DFT results

Crystal	Space group	Case	Functional	Static k value
Cs2AgAuTiS4	C222	external pressure of 1.5 GPa	r²SCAN	8.3